1. MgCsRbBr₄ (I4mm, tetragonal): vdW-DF2 hole conductivity effective mass (directional harmonic mean) 1.626 m_e
2. SrBaPBr (R3m, rhombohedral): r²SCAN (remark: doubtful) hole conductivity effective mass (directional harmonic mean) 2.026 m_e
3. ordered Sc₀.₅In₀.₅N (P4/nmm, tetragonal): LDA (VWN) hole conductivity effective mass (directional harmonic mean) 0.492 m_e
4. AlInCaCl₅F (P1, triclinic): GGA-PBEsol hole conductivity effective mass (directional harmonic mean) 0.961 m_e, VRH shear modulus G 7.42 GPa, E_Hill 19.35 GPa, maximum phonon frequency at Γ (simulation cell) 552.8 cm⁻¹, mixing energy relative to CaInAlF₆ and CaInAlCl₆ in the P312 structure -8.361 meV atom⁻¹, Hill-averaged Poisson ratio 0.304
5. KTlRb₂H₄ (Cmmm, orthorhombic): GGA-PBEsol hole conductivity effective mass (directional harmonic mean) 0.934 m_e, VRH shear modulus G 10.68 GPa, E_Hill 25.95 GPa, Hill-averaged Poisson ratio 0.215, polycrystalline longitudinal sound velocity 2.769 km s⁻¹
6. ScYNa₂Te₄ (P2/m, monoclinic): PBEsol+D3(BJ)-ATM hole conductivity effective mass (directional harmonic mean) 0.276 m_e, VRH shear modulus G 23.59 GPa, E_Hill 58.89 GPa, maximum phonon frequency at Γ (simulation cell) 232.8 cm⁻¹, Hill-averaged Poisson ratio 0.248, polycrystalline longitudinal sound velocity 3.699 km s⁻¹
7. CaNbNO2 (P4mm): GGA-PBEsol hole conductivity effective mass (directional harmonic mean) 0.615 m_e, VRH shear modulus G 46.17 GPa, E_Hill 120.4 GPa, elastic stiffness c11 252.3 GPa, elastic stiffness c12 62.42 GPa
8. ordered Mg₀.₂Zn₀.₈S (R3m, rhombohedral): DFT-LDA hole conductivity effective mass (directional harmonic mean) 0.429 m_e